Au2Ag3Pd3In2 (space group Pm), ordered Pm structure with 29% unlike-atom pairs
functional: PBEsol
density of states within about 0.2 eV of the Fermi level: 0.346 states/eV per atom
energy relative to the Pm order with 67% unlike pairs: 7.332 meV/atom

WVS3Te (space group P3m1), in the unit cell of WMoS3Te
functional: PBEsol
density of states within about 0.2 eV of the Fermi level: 0.479 states/eV per atom
spin polarisation near the Fermi level: -34.76 %
largest spin moment on one atom: 0.523 μB

CuGaO2 (space group Cmc2_1), -1.5% equibiaxial strain in (001)
functional: rev-vdW-DF2
density of states within about 0.2 eV of the Fermi level: 0.401 states/eV per atom
energy relative to the unstrained cell: 2.290 meV/atom
mean in-plane stress, positive in tension: -1.727 GPa

FePtB2 (space group Pmc2_1), in the unit cell of FeNiB2
functional: PBEsol
remark: doubtful: the average over energy may be far from the value at the Fermi level itself, and can even change the other way
density of states within about 0.2 eV of the Fermi level: 0.247 states/eV per atom

NiAl2 (space group I4/mmm)
functional: PBE+SOC
density of states within about 0.2 eV of the Fermi level: 0.271 states/eV per atom
mean Fermi velocity: 7.788 10⁵ m/s

MgTaO3 (space group Pm-3m)
functional: PBEsol
density of states within about 0.2 eV of the Fermi level: 0.283 states/eV per atom
shear modulus (Hill average): 45.73 GPa
Young's modulus (Hill average): 127.8 GPa
elastic constant C11: 419.5 GPa
elastic constant C12: 102.4 GPa
elastic constant C44: 12.85 GPa

NiAs-type MoN (space group P63/mmc)
functional: LDA
density of states within about 0.2 eV of the Fermi level: 0.793 states/eV per atom
mean Fermi velocity: 3.673 10⁵ m/s

Ge2ZrNbO6 (space group Amm2)
functional: WC
density of states within about 0.2 eV of the Fermi level: 0.362 states/eV per atom

CrTaS4 (space group Cmmm), +1.5% uniaxial strain along [010], other dimensions held
functional: PBE
density of states within about 0.2 eV of the Fermi level: 0.378 states/eV per atom
spin polarisation near the Fermi level: 56.40 %
largest spin moment on one atom: 2.599 μB

FeCo3PtNi3 (space group P4mm), +2% [001] uniaxial strain
functional: PBE
density of states within about 0.2 eV of the Fermi level: 1.053 states/eV per atom
spin polarisation near the Fermi level: -66.05 %
largest spin moment on one atom: 2.796 μB
energy relative to the unstrained cell: 2.436 meV/atom
uniaxial stress, positive in tension: 3.454 GPa

Pd4GeTi (space group P-6m2), at 6 GPa
functional: AM05
density of states within about 0.2 eV of the Fermi level: 0.706 states/eV per atom

rutile WO2 (space group P42/mnm)
functional: PBEsol
density of states within about 0.2 eV of the Fermi level: 0.295 states/eV per atom

In (space group Fm-3m)
functional: rSCAN
density of states within about 0.2 eV of the Fermi level: 0.434 states/eV per atom
mean Fermi velocity: 15.14 10⁵ m/s

RbScCuN2 (space group P-4m2)
functional: LAK
density of states within about 0.2 eV of the Fermi level: 0.696 states/eV per atom

Bi-IV, (100) plane strained biaxially by +1.5%, remaining dimensions unchanged
functional: PBEsol
density of states within about 0.2 eV of the Fermi level: 0.539 states/eV per atom
mean in-plane stress, positive in tension: 1.748 GPa

AuIn4 (space group C2/m), (100) plane strained biaxially by +2%, remaining dimensions unchanged
functional: MS2
density of states within about 0.2 eV of the Fermi level: 0.408 states/eV per atom

Mo2Co (space group Fm-3m), under 3 GPa pressure
functional: LDA
density of states within about 0.2 eV of the Fermi level: 1.229 states/eV per atom
mean Fermi velocity: 3.499 10⁵ m/s

Ba2SrSi6 (space group P-3m1)
functional: r2SCAN
density of states within about 0.2 eV of the Fermi level: 0.286 states/eV per atom

CdSnO2 (space group P4/nmm), under 6 GPa pressure
functional: revPBE
density of states within about 0.2 eV of the Fermi level: 0.186 states/eV per atom

Ti3Sn (space group Pm-3m), uniaxial ε_[001] = +1.5%, ε⊥ = 0
functional: PBE
density of states within about 0.2 eV of the Fermi level: 1.446 states/eV per atom
mean Fermi velocity: 1.800 10⁵ m/s
energy relative to the unstrained cell: 1.216 meV/atom
uniaxial stress, positive in tension: 1.874 GPa

TaGaP (space group P-62m), +1.5% [0001] uniaxial strain
functional: r2SCAN
density of states within about 0.2 eV of the Fermi level: 0.446 states/eV per atom

TiNbRu2 (space group Pmma)
functional: PBE
density of states within about 0.2 eV of the Fermi level: 0.662 states/eV per atom

LaCo2GeSi (space group I4mm)
functional: RPBE
density of states within about 0.2 eV of the Fermi level: 0.819 states/eV per atom

La2Al3In (space group Pmm2), -2% equibiaxial strain in (001)
functional: PBE
density of states within about 0.2 eV of the Fermi level: 0.506 states/eV per atom

TiTaNb2N4 (space group P3m1)
functional: LAK
density of states within about 0.2 eV of the Fermi level: 0.329 states/eV per atom

NbWS3Se, 2D slab
functional: GFN1-xTB (tight binding)
density of states within about 0.2 eV of the Fermi level: 0.737 states/eV per atom

Ti2S3Se (space group P3m1), -0.75% equibiaxial strain in (0001)
functional: LDA
density of states within about 0.2 eV of the Fermi level: 0.231 states/eV per atom

BiRuLa2O6 (space group R3)
functional: PBE
density of states within about 0.2 eV of the Fermi level: 0.502 states/eV per atom
spin polarisation near the Fermi level: -98.93 %
largest spin moment on one atom: 0.606 μB

MoCrSi2S2 (space group P2/m)
functional: LDA
remark: not the ground state
density of states within about 0.2 eV of the Fermi level: 0.759 states/eV per atom
spin polarisation near the Fermi level: 24.63 %
largest spin moment on one atom: 0.644 μB

AlRu (space group R-3m)
functional: SCAN
density of states within about 0.2 eV of the Fermi level: 0.671 states/eV per atom
mean Fermi velocity: 4.607 10⁵ m/s

PdSb4 (space group Ccce)
functional: r2SCAN
density of states within about 0.2 eV of the Fermi level: 0.597 states/eV per atom

InGe (space group Pm-3m)
functional: SCAN
density of states within about 0.2 eV of the Fermi level: 0.475 states/eV per atom
mean Fermi velocity: 12.89 10⁵ m/s